Calculated properties

| formula | space group | theory | result |
|---|---|---|---|
| Cu2AsS4 | I-42m | HSE06 | size of the largest magnetic moment inside any copper atomic sphere 0.19 Bohr magnetons; size of the largest magnetic moment inside any sulfur atomic sphere 0.11 Bohr magnetons |
| LiLa2Rh4P3 | #115 | r²SCAN | lanthanum 5d occupation number per atom 2.2; DOS-weighted average of E − E_F over occupied La 5d states -3.06 eV; lanthanum 4f occupation number per atom 0.2; DOS-weighted average of E − E_F over occupied La 4f states -2.16 eV; rhodium 4d occupation number per atom 8.4; DOS-weighted average of E − E_F over occupied Rh 4d states -3.06 eV |